Computed values

Q: What does r²SCAN+D3(BJ)-ATM give for a (110)-oriented Mg<sub>2</sub>NbPd<sub>3</sub> surface [P4/mmm] (10.3 Å thin film)?
A: The WF is 4.14 eV.

Task: estimate the PBEsol result for a neutral niobium antisite on the cobalt site in NbCo<sub>4</sub>Ag [F-43m] (24-atom supercell, referenced to the pure elements).
Answer: E<sub>form</sub> 0.71 eV

Task: estimate the HSE06 result for a (100)-oriented CsPO<sub>2</sub>H<sub>2</sub> surface [Pnma] (12.7 Å thin film).
Answer: ionization potential 6.60 eV

Q: What does HSE06 give for MoOBr<sub>4</sub> [I4]?
A: The computed largest spacing between adjacent energy levels near the Fermi level is 1.234 eV and the computed electronic gap between occupied and empty levels is 1.234 eV.

Q: What does GAM give for the (001) surface of Co4Ni [Immm] (12.2 Å film)?
A: The magnetic moment is 1.56 μB per atom.

Task: estimate the r²SCAN+SOC result for Y<sub>3</sub>Au<sub>2</sub>Ga [P4/mmm].
Answer: average DOS within approximately ±0.4 eV of the Fermi level 0.537 states/eV per atom

Task: estimate the r²SCAN result for a (100)-oriented Sr<sub>2</sub>In<sub>3</sub> surface [Fdd2] (5.6 Å thin film).
Answer: WF 3.01 eV

Q: What does HSE06 give for a (100)-oriented K<sub>3</sub>Na<sub>2</sub>I<sub>5</sub> surface [Immm] (9.5 Å thin film)?
A: The computed min. direct gap is 4.284 eV.

Task: estimate the rVV10 result for Br substituting for I (5-fold site) in KSnFI2 [P21/m] (1 in 12).
Answer: computed largest spacing between adjacent energy levels near the Fermi level 2.400 eV and computed electronic gap between occupied and empty levels 2.400 eV

Q: What does PBEsol give for a neutral niobium monovacancy (3-fold site) in TaNbC<sub>2</sub> [P31m] (36 atoms per supercell)?
A: The average DOS within approximately ±0.4 eV of the Fermi level is 0.396 states/eV per atom.

Task: estimate the HSEsol result for the (11-20) surface of BaIrIn2 [R3m] (7.0 Å film).
Answer: average DOS within approximately ±0.2 eV of the Fermi level 0.325 states/eV per atom

Task: estimate the r²SCAN+rVV10 result for a neutral Au vacancy (next to 2 Au and 10 Cu) in Au5Cu7 [C2/m] (36-atom cell).
Answer: average DOS within approximately ±0.4 eV of the Fermi level 0.294 states/eV per atom

Q: What does PBEsol+D3 give for a neutral phosphorus monovacancy (site 5 of 7) in Ga<sub>4</sub>B<sub>3</sub>P<sub>7</sub> [Cm] (42 atoms per supercell) (remark: doubtful: the moment doesn't fit the electron count, so bands are partly filled on this k-mesh)?
A: The M<sub>tot</sub> per cell is 0.873 μ_B and the max. atomic spin moment m<sub>s</sub> is 0.101 μ_B.

Q: What does r²SCAN give for Cu4Cd2Si2TeSe7 [Cm]?
A: The ρ is 5.372 g/cm3, the average nearest-neighbor distance is 2.385 Å, the unit cell dimension a is 11.46 Å, the lattice constant b is 8.148 Å, the c lattice constant is 8.049 Å and the lattice angle β of the conventional cell is 90.04 deg.

Task: estimate the r²SCAN+SOC result for a neutral hafnium monovacancy (site 2 of 2) in Hf<sub>5</sub>TiN<sub>6</sub> [R32] (48-atom supercell, referenced to the pure elements) (remark: doubtful: it includes the strain energy of another functional's geometry).
Answer: E<sub>form</sub> 4.04 eV

Task: estimate the PBEsol result for the (100) surface of Re3Ru [Imm2] (5.5 Å film).
Answer: WF 4.75 eV